Calculated properties

(100)-oriented AlIn2Sb3 surface (Pmmn), 10.0 Å thick by LDA -> electronic DOS in a window of about ±0.2 eV centered on the Fermi energy 0.365 states/eV per atom
(0001)-oriented SnAg3 surface (P63/mmc), 9.5 Å thick by LDA -> electronic DOS in a window of about ±0.2 eV centered on the Fermi energy 0.303 states/eV per atom
(10-10)-oriented GaMg2 surface (P63/mmc), 10.8 Å thick by PBEsol+D3(BJ) (remark: doubtful) -> electronic DOS in a window of about ±0.2 eV centered on the Fermi energy 0.347 states/eV per atom
Ni3Si4 (R-3m), (11-20) surface, 3.6 Å film by r²SCAN (remark: doubtful) -> electronic DOS in a window of about ±0.2 eV centered on the Fermi energy 0.489 states/eV per atom
(100)-oriented AuNb surface (Cmme), 3.6 Å thick by r²SCAN -> electronic DOS in a window of about ±0.2 eV centered on the Fermi energy 0.714 states/eV per atom
RhScLaSi2 (I-4m2) by PBEsol -> electronic DOS in a window of about ±0.2 eV centered on the Fermi energy 0.483 states/eV per atom, G_Hill 41.73 GPa, Hill-averaged Young's modulus 111.8 GPa, elastic constant C11 146.6 GPa, elastic constant C12 123.8 GPa, elastic constant C13 77.24 GPa
(100)-oriented Ir2LaGeSi surface (I4mm), 8.3 Å thick by vdW-DF3-opt2 -> electronic DOS in a window of about ±0.2 eV centered on the Fermi energy 0.463 states/eV per atom
(11-20)-oriented ZnRhSr2 surface (R3m), 4.3 Å thick by r2SCAN+D3(BJ) (remark: doubtful) -> electronic DOS in a window of about ±0.2 eV centered on the Fermi energy 0.721 states/eV per atom
CoSc2Mg (P4/mmm) by LDA -> electronic DOS in a window of about ±0.2 eV centered on the Fermi energy 0.850 states/eV per atom, spin polarization ratio near the Fermi energy -3.06 %, largest on-site spin moment 0.284 Bohr magnetons
CuNiY (Pmma) by optPBE-vdW -> electronic DOS in a window of about ±0.2 eV centered on the Fermi energy 0.634 states/eV per atom
Zr3TiTe8 (R-3m), sheet, 1 layer by LDA (remark: doubtful) -> electronic DOS in a window of about ±0.2 eV centered on the Fermi energy 0.264 states/eV per atom
Ni2TaP2, slab model of the (11-20) surface, ~15 Å thick, indexed on the ordered crystal's axes by LDA -> electronic DOS in a window of about ±0.2 eV centered on the Fermi energy 0.565 states/eV per atom
(10-10)-oriented Rh3MgCa2 surface (P63/mmc), 4.7 Å thick by BLYP -> electronic DOS in a window of about ±0.2 eV centered on the Fermi energy 1.127 states/eV per atom
Sr2PtI (P21/m), (010) surface, 8.9 Å film by HSE06 -> electronic DOS in a window of about ±0.2 eV centered on the Fermi energy 0.293 states/eV per atom
(11-20)-oriented AlB2-type Ga2Ba surface, 17.5 Å thick by vdW-DF-cx -> electronic DOS in a window of about ±0.2 eV centered on the Fermi energy 0.781 states/eV per atom
(001)-oriented PtLaGe2 surface (Cmcm), 11.0 Å thick by HSE06 -> electronic DOS in a window of about ±0.2 eV centered on the Fermi energy 0.412 states/eV per atom
CdZr (P4/nmm) by r2SCAN+rVV10 -> electronic DOS in a window of about ±0.2 eV centered on the Fermi energy 0.681 states/eV per atom, mean Fermi speed 4.059 10⁵ m/s
Sr3CaZn2 (P4/mmm), (110) surface, 8.2 Å film by PBEsol (remark: doubtful) -> electronic DOS in a window of about ±0.2 eV centered on the Fermi energy 1.041 states/eV per atom
ZnPd2CoSc4 (R-3m) by PBEsol -> electronic DOS in a window of about ±0.2 eV centered on the Fermi energy 0.630 states/eV per atom
(11-20)-oriented Hf2CSb surface (R-3m), 8.5 Å thick by SOGGA -> electronic DOS in a window of about ±0.2 eV centered on the Fermi energy 0.514 states/eV per atom
(10-10)-oriented Ru5W surface (P-62m), 8.2 Å thick by TM -> electronic DOS in a window of about ±0.2 eV centered on the Fermi energy 1.288 states/eV per atom
PdAu4Al (Amm2), (010) surface, 4.0 Å film by r²SCAN (remark: doubtful) -> electronic DOS in a window of about ±0.2 eV centered on the Fermi energy 0.446 states/eV per atom
(100)-oriented GaSr2SbP surface (P21/m), 13.9 Å thick by r²SCAN -> electronic DOS in a window of about ±0.2 eV centered on the Fermi energy 0.352 states/eV per atom
Al3IrCa3Si2 (P-62m) by rMS-RPBEl (remark: doubtful) -> electronic DOS in a window of about ±0.2 eV centered on the Fermi energy 0.667 states/eV per atom
Pt2Au3 (R-3m), (10-11) surface, 4.9 Å film by HSE06 -> electronic DOS in a window of about ±0.2 eV centered on the Fermi energy 0.443 states/eV per atom
Sc4GeTe4 (C2/m) by LDA -> electronic DOS in a window of about ±0.2 eV centered on the Fermi energy 0.152 states/eV per atom
Sn4AgAu2 (R-3m) by r2SCAN-L -> electronic DOS in a window of about ±0.2 eV centered on the Fermi energy 0.413 states/eV per atom
(110)-oriented GaCuNiRh surface (F-43m), 10.2 Å thick by r²SCAN -> electronic DOS in a window of about ±0.2 eV centered on the Fermi energy 0.614 states/eV per atom
(100)-oriented AlAg2 surface (P4/nmm), 5.7 Å thick by r2SCAN+SOC -> electronic DOS in a window of about ±0.2 eV centered on the Fermi energy 0.293 states/eV per atom
(001)-oriented Zn4Au2Zr3 surface (C2/m), 7.0 Å thick by HISS -> electronic DOS in a window of about ±0.2 eV centered on the Fermi energy 0.493 states/eV per atom
(110)-oriented Cu2PtFe surface (P4mm), 9.5 Å thick by LDA -> electronic DOS in a window of about ±0.2 eV centered on the Fermi energy 0.686 states/eV per atom, spin polarization ratio near the Fermi energy -43.26 %, largest on-site spin moment 2.848 Bohr magnetons
Cu3In (I4/mmm), (100) surface, 3.8 Å film by r²SCAN (remark: doubtful) -> electronic DOS in a window of about ±0.2 eV centered on the Fermi energy 0.363 states/eV per atom